DFT results

crystal; space group; theory; result
Cr2Na2SiS6; C2/m; r2SCAN; "quadrupole coupling size (Cr) 2.63 MHz; highest NQR line (Cr) 1.39 MHz; field gradient Vzz (Si) -0.94 ×10²¹ V/m²; field gradient's asymmetry (Si) 0.12"
CuErBaS3; Cmcm; r2SCAN; "quadrupole coupling size (Cu) 7.05 MHz; highest NQR line (Cu) 3.72 MHz"
Ba8Sb3AsBr4; R-3m; r2SCAN+rVV10; "quadrupole coupling size (As) 27.5 MHz; highest NQR line (As) 13.8 MHz"
NiBiAc2O6; C2/m; r2SCAN+U; "quadrupole coupling size (Ni) 8.83 MHz; highest NQR line (Ni) 4.42 MHz; field gradient Vzz (Ac) -25.9 ×10²¹ V/m²; field gradient's asymmetry (Ac) 0.93"
In3Na2KI6; C2/m; r2SCAN+rVV10; "quadrupole coupling size (Na) 0.645 MHz; highest NQR line (Na) 0.327 MHz"
FeNiGdBaO5; P4mm; r2SCAN+U; "quadrupole coupling size (Gd) 67.2 MHz; highest NQR line (Gd) 33.6 MHz; field gradient Vzz (Ni) 11.0 ×10²¹ V/m²; field gradient's asymmetry (Ni) 0.03; quadrupole coupling size (Ni) 43.2 MHz; highest NQR line (Ni) 21.6 MHz"
Ag2MnTi2S6; P-31m; r2SCAN; "quadrupole coupling size (S) 4.91 MHz; highest NQR line (S) 2.60 MHz"
Ca3ZnGa3Ge2; P-62m; r2SCAN; "quadrupole coupling size (Zn) 1.82 MHz; highest NQR line (Zn) 0.546 MHz; field gradient Vzz (Ga) -3.34 ×10²¹ V/m²; field gradient's asymmetry (Ga) 0.12; quadrupole coupling size (Ga) 13.8 MHz; highest NQR line (Ga) 6.93 MHz"
Nb2TiMgPb4O12; Pmm2; r2SCAN; "quadrupole coupling size (Ti) 15.5 MHz; highest NQR line (Ti) 3.25 MHz"
Rb2BaSrCl6; P21/c; r2SCAN+rVV10; "quadrupole coupling size (Ba) 10.1 MHz; highest NQR line (Ba) 5.09 MHz; field gradient Vzz (Sr) 0.87 ×10²¹ V/m²; field gradient's asymmetry (Sr) 0.76; quadrupole coupling size (Sr) 6.41 MHz; highest NQR line (Sr) 1.02 MHz"
VHfCrO6; P42nm; r2SCAN+U; "quadrupole coupling size (Hf) 1066 MHz; highest NQR line (Hf) 228 MHz; field gradient Vzz (V) -1.14 ×10²¹ V/m²; field gradient's asymmetry (V) 0.82; quadrupole coupling size (V) 1.43 MHz; highest NQR line (V) 0.285 MHz"
Zn2AuCu2Ti2; R-3m; r2SCAN; "quadrupole coupling size (Cu) 6.59 MHz; highest NQR line (Cu) 3.31 MHz; field gradient Vzz (Zn) 0.90 ×10²¹ V/m²; field gradient's asymmetry (Zn) 0.02; quadrupole coupling size (Zn) 2.65 MHz; highest NQR line (Zn) 0.794 MHz"
Pd2LaB2C; I4/mmm; r2SCAN; "quadrupole coupling size (Pd) 226 MHz; highest NQR line (Pd) 67.8 MHz; field gradient Vzz (B) -1.71 ×10²¹ V/m²; field gradient's asymmetry (B) 0.00; quadrupole coupling size (B) 1.68 MHz; highest NQR line (B) 0.841 MHz"
Ga4Nb2Zr; I4/mmm; r2SCAN; "quadrupole coupling size (Nb) 68.7 MHz; highest NQR line (Nb) 11.4 MHz; field gradient Vzz (Ga) -8.25 ×10²¹ V/m²; field gradient's asymmetry (Ga) 0.24; quadrupole coupling size (Ga) 34.1 MHz; highest NQR line (Ga) 17.2 MHz"
C7H7N3OS; P-1; r2SCAN+rVV10; "quadrupole coupling size (S) 26.3 MHz; highest NQR line (S) 13.9 MHz"
ZrSc; Pmmn; r2SCAN; "quadrupole coupling size (Zr) 24.4 MHz; highest NQR line (Zr) 6.96 MHz"
TaGeSi; P4/nmm; r2SCAN; "quadrupole coupling size (Ge) 16.6 MHz; highest NQR line (Ge) 2.77 MHz; field gradient Vzz (Si) -4.61 ×10²¹ V/m²; field gradient's asymmetry (Si) 0.00"
CeNa2K2O4; C2/m; r2SCAN; "quadrupole coupling size (Na) 4.18 MHz; highest NQR line (Na) 2.39 MHz; field gradient Vzz (Ce) 20.4 ×10²¹ V/m²; field gradient's asymmetry (Ce) 0.03"
Ba4As2ICl; P2/m; r2SCAN+rVV10; "quadrupole coupling size (Cl) 1.12 MHz; highest NQR line (Cl) 0.593 MHz"
ReCaO3; Imm2; r2SCAN; "quadrupole coupling size (Re) 1352 MHz; highest NQR line (Re) 363 MHz"
BaB2C2; I4/mcm; r2SCAN; "quadrupole coupling size (B) 2.65 MHz; highest NQR line (B) 1.33 MHz; field gradient Vzz (C) 2.84 ×10²¹ V/m²; field gradient's asymmetry (C) 0.00"
Sn2PbAs2; R-3m; r2SCAN+rVV10; "quadrupole coupling size (As) 1.20 MHz; highest NQR line (As) 0.602 MHz"
B33 NiTi; Cmcm; r2SCAN; "quadrupole coupling size (Ni) 14.8 MHz; highest NQR line (Ni) 7.61 MHz"
RuMnGe4; I4/mcm; r2SCAN; "quadrupole coupling size (Ru) 3.65 MHz; highest NQR line (Ru) 1.09 MHz; field gradient Vzz (Ge) 7.15 ×10²¹ V/m²; field gradient's asymmetry (Ge) 0.81; quadrupole coupling size (Ge) 33.9 MHz; highest NQR line (Ge) 5.34 MHz"